Simulation summary

## Fe9ZnSi2 in I4/mmm
r²SCAN results
EFG tensor eigenvalue Vzz for Zn: 0.48 ×10²¹ V/m²
(Vxx − Vyy)/Vzz at the Zn site: 0.00
modulus of the zinc nuclear quadrupole coupling e²Qq/h: 1.41 MHz
max. NQR freq. (Zn): 0.422 MHz
EFG tensor eigenvalue Vzz for Si: 0.02 ×10²¹ V/m²

## La₂Ir₃CuSn₄ in P-4m2, No. 115
r²SCAN results
EFG tensor eigenvalue Vzz for La: 7.05 ×10²¹ V/m²
(Vxx − Vyy)/Vzz at the La site: 0.55
modulus of the lanthanum nuclear quadrupole coupling e²Qq/h: 35.1 MHz
max. NQR freq. (La): 7.29 MHz
EFG tensor eigenvalue Vzz for Cu: 2.00 ×10²¹ V/m²
(Vxx − Vyy)/Vzz at the Cu site: 0.00

## Ca₈H₂As₄O in I4/mmm, No. 139
r²SCAN results
EFG tensor eigenvalue Vzz for H: -0.024 ×10²¹ V/m²
(Vxx − Vyy)/Vzz at the H site: 0.00
modulus of the hydrogen nuclear quadrupole coupling e²Qq/h: 0.0017 MHz
max. NQR freq. (H): 0.0013 MHz
EFG tensor eigenvalue Vzz for O: 4.42 ×10²¹ V/m²
(Vxx − Vyy)/Vzz at the O site: 0.00

## CaMg₃Ni in Cmmm, No. 65
r²SCAN results
EFG tensor eigenvalue Vzz for Ca: -1.47 ×10²¹ V/m²
(Vxx − Vyy)/Vzz at the Ca site: 0.36
modulus of the calcium nuclear quadrupole coupling e²Qq/h: 1.45 MHz
max. NQR freq. (Ca): 0.307 MHz
EFG tensor eigenvalue Vzz for Ni: -2.29 ×10²¹ V/m²
(Vxx − Vyy)/Vzz at the Ni site: 0.18